Calculated properties

orthorhombic LuZrNO2 (Imma) | WC | computed direct band gap 0.545 eV
monoclinic CH2Br2 (C2/c) | r2SCAN+D3(BJ) | volume 18.2 A^3/atom
tetragonal CoPt2Pd (P4/mmm), spiral magnetic structure, 90° turn angle | WC | total magnetic moment per atom 0.00 μB per atom
C4H4N2O3 (P-1), at 1.5 GPa | HSE06+D3 | computed band gap 3.67 eV
rhombohedral CaLa2CoO6 (R-3) | MACE-MPA-0 (machine-learned potential) | volume 13.2 A^3/atom
monoclinic Ba2SbGeAs (P21/m) | r2SCAN+rVV10 (remark: doubtful) | near-Fermi-level density of states (DOS, window half-width ≈ 0.2 eV) 0.101 states/eV per atom
monoclinic HfMoZr4N6 (Pm), +2.4% strain applied along the [001] axis | MACE-MPA-0 (machine-learned potential) | E(ε) − E(0) 5.089 meV atom⁻¹ | uniaxial tensile stress (negative in compression) 5.655 GPa
Au2InBi (P4/mmm), -2.25% uniaxial strain along [100] | r²SCAN (remark: doubtful) | mean Fermi velocity ⟨vF⟩ 10.25 10⁵ m/s
monoclinic SrPb5Te6 (C2/m) | revPBE0 | computed direct band gap 2.197 eV
orthorhombic Li8SnPbO8 (Amm2) | LDA+U | conduction-band effective mass 0.54 m_0
Ba2TlSbO6 (P4/mmm) | MACE-MPA-0 (machine-learned potential) | K0 98 GPa
orthorhombic La4Ir3Sn (Pmm2), pressure: 3 GPa | r²SCAN | cell parameter a 4.200 Å | unit cell dimension b 4.446 Å | c-axis lattice parameter 10.73 Å | ρ 10.37 g cm⁻³ | mean nearest-neighbor separation 2.817 Å | average Sn-site bond length (2 nearest neighbors) 2.742 Å
MgGeF6 (P-31c) | HSEsol | computed direct band gap 8.403 eV | median optical transition energy 17.83 eV
tetragonal Rb2LiAuH6 (I4/mmm), +0.5% strain applied along the [100] axis | HSE06 (remark: doubtful) | hole conductivity effective mass (directional harmonic mean) 0.863 m_0
Ag2ZnSiS2Te2 (Pm) | PET-MAD-S 1.6 (machine-learned potential) | shear modulus (VRH average) 17.70 GPa | Young's modulus E in the Hill approximation 47.42 GPa | frequency of the highest optical mode at Γ in the computed cell 451.4 cm^-1 | ΔE vs. Fmm2 order 4.530 meV atom⁻¹ | Poisson's ratio (Hill) 0.340 | speed of sound (longitudinal, polycrystalline) 3.735 km s⁻¹
monoclinic Hf2Co3Ni4 (C2/m), ε_biax = -1.6% in the (010) plane | PBEsol | volume 12.0 A^3/atom